Ru$_3$PtAl$_4$ (No. 166), (11$\bar{2}$0)-oriented surface, thickness t = 10.5 Å by PBEsol -> theoretical E$_{gap}$ 0.00 eV